First-principles data

| formula | space group | case | functional | remark | result |
|---|---|---|---|---|---|
| NH3 on InP(100) (2×2) with P dimers each bearing a single H | - | molecular adsorbate, areal density 0.72 nm⁻² | HSE06-D3//r2SCAN+rVV10 | not checked against measurements | energy of adsorption, negative when adsorption is favorable -0.48 eV |
| amorphous oxide with a metal composition of In:Ga:Zn = 3:1:1 | - | O atom (bonded to 2 In and 1 Ga at 1.84 to 2.16 Å), non-defective cell, melt-quench realization 4 | r2SCAN meta-GGA | such values missed their lab check; a learned potential made the glass | ¹⁷O quadrupolar coupling constant C_Q 4.79 MHz; asymmetry parameter of the nuclear quadrupole interaction 0.61 |
| the reaction Al(CH3CH(CH2)CH3)F2* → Al(CH3CH(CH2)CH3)F* + F* on Al/Rh-terminated RhAl(110) | - | - | r2SCAN+rVV10//rev-vdW-DF2 | this method puts whole depositions too far uphill | reaction energy with each species adsorbed separately 0.70 eV |
| monoclinic HfO2 | P21/c | As on O's site, charge 0, spin 1/2, on the O site with 3 Hf at a mean 2.08 Å, about C1 symmetry | PBEsol on HSE06 geometries | this charge is never the stable one | net unpaired spin on all arsenic atoms combined 0.51 electrons; net unpaired spin on all hafnium atoms combined 0.13 electrons; net unpaired spin on all oxygen atoms combined 0.35 electrons |
| β-phase Si3N4(0001) with 6.0 nm⁻² OH and 6.0 nm⁻² NH, with 6.0 nm⁻² OH exchanged for Cl | - | reaction OH(surface) + HCl(g) → Cl(surface) + H2O(g), surface unit cell of 1.50 nm² | rev-vdW-DF2//r2SCAN+rVV10 | not checked against measurements; the starting surface has a lower form | cumulative average reaction energy up to this coverage, starting from zero 0.23 eV; coverage-averaged reaction energy, 4.0 nm⁻² → this coverage 0.23 eV |
| α-cristobalite SiO2(101) surface with 4.9 single silanol groups per nm² | - | band of the O-H stretch of OH bonded to Hf (the higher in wavenumber of 2 such; one mode per cell) at the reacting site after the step Hf-O-H* + SiH3(NiPr2) → Hf-O-SiH3* + HNiPr2 (earlier: HfCl4 binds at O-H and loses Cl as HCl, then H2O replaces the grafted group's Cl with OH, releasing HCl (three times)), 1.6 nm² supercell | DFT (PBEsol) | the product may have lower forms | mean length of the bonds involved in the stretch 0.969 Å |
| freestanding (101)-oriented Hf0.5Zr0.5O2 thin film 8 cation layers thick, cut from the ferroelectric orthorhombic Pca2_1 phase | - | c as the polar axis, Hf and Zr alternating plane by plane, 37 Å² slab cell with 2 × (F replacing O on its negative face plus F⁻ added on its positive face) | HSE06 on r2SCAN+rVV10 geometries | not checked against measurements; it may have no barrier to the lower form; only metastable; the k-mesh can miss a band edge | IE (positive polar face) 6.54 eV; IP on the negative side of the polarization 7.75 eV; Eea (positively polarised face) 1.78 eV; χ (P⁻ surface) 2.99 eV; calculated electronic band gap (counting any surface states) 4.76 eV |
| zinc-blende GaSb | F-43m | P on Ga's site, neutral | HSE06 hybrid DFT | rough, as its electronic state depends on the k-points | d(P–Sb) for the 4 closest Sb atoms 2.68 Å |
| zinc-blende aluminium arsenide | F-43m, #216 | hydrogen at an interstitial site, net charge -1 e | r2SCAN meta-GGA | such values missed their lab check | initial-state ΔBE(As 3d) vs. defect-free crystal (single atom at r = 2.8 Å from defect center) -0.57 eV; mean initial-state As 3d binding energy shift of 4 atoms at 2.9 Å from the defect centre, relative to the pristine crystal -0.40 eV; initial-state ΔBE(As 3d) vs. defect-free crystal (single atom at r = 3.1 Å from defect center) -0.28 eV; mean initial-state As 3d binding energy shift of 2 atoms at 4.6 Å from the defect centre, relative to the pristine crystal -0.51 eV |
| α-Al2O3 | R-3c | interstitial H next to interstitial H, charge +2, C1 symmetry, local vibrational mode: the 2nd highest of 6, mainly a stretch of O-H | HSE06 at r2SCAN's lattice | rough, as the stretch pulls hard on its neighbours | harmonic vibrational frequency 3299 1/cm |
| fluorinated β-Ga2O3(010) (rearranged, terminal + bridging F) with 2.9 HF/nm² adsorbed | - | surface unit cell of 1.37 nm² | r2SCAN+rVV10 | a rebuilt layer, which a real surface needn't reach | q_F from Bader charge analysis, averaged over added F with 1 Ga in the first coordination shell -0.74 e; average F–Ga bond length of added F bonded to 1 Ga 1.761 Å |
| a-InZnO (In:Zn = 1:5) | - | O atom (bonded to 3 Zn; 3.47 Å from the defect) at an O vacancy (charge 0; the missing O was bonded to 1 In and 3 Zn; nearest metals Zn at 1.7 Å, Zn at 1.8 Å, Zn at 2.1 Å, In at 2.2 Å and Zn at 2.9 Å) | LAK on r2SCAN geometries | such values missed their lab check; a learned potential made the glass; it may ionize in a larger cell | ¹⁷O quadrupolar coupling constant C_Q 3.84 MHz |
| elementary step CHC* + * → C2* + H* on Ru(0001) | - | - | harmonic transition-state theory on rev-vdW-DF2 | this method missed its lab check on barriers | log10(kf/s⁻¹) at 200 °C 0.7; log10(kf/s⁻¹) at 300 °C 2.9; log10(kf/s⁻¹) at 400 °C 4.5; base-10 logarithm of the per-site reverse rate constant in s⁻¹ at 300 °C and unit coverages 6.3 |
| gaseous ZnMe(OEt) | - | name: ethoxo(methyl)zinc | ωB97M-V//ωB97X-D3(BJ) | - | E(cation, optimized) − E(cation, neutral geometry) -0.32 eV |
| scission of surface-bound Al(CH3)3F into surface-bound Al(CH3)2F and CH3 on Mo(321) | - | - | rev-vdW-DF2 | the barrier may be far too high, as the path may not begin at the reactant's lowest pose; the path may not begin at the reactant's pose | transition-state Al–C bond length for the bond being broken 2.35 Å; magnitude of the TS imaginary frequency with the slab atoms held fixed 101 1/cm; q_ads(TS), net Bader charge -0.72 e; E_ZPE(TS) − E_ZPE(IS) -0.04 eV |
| Bi at the Σ9 (221)[1-10] symmetric tilt grain boundary in fcc Al | - | substituting on the most open Al site, one solute atom per 0.96 nm² | r2SCAN meta-GGA | this method missed its lab check | impurity segregation energy with respect to the substitutional position in bulk Al (negative = attractive) -0.85 eV |